DFT results

double perovskite Ba2ScNbO6 (Fm-3m), point defect Sr_Sc, 1-in-4 replacement
functional: PBEsol
total magnetic moment per cell: 1 μB
largest atomic spin magnetic moment: 0.147 μB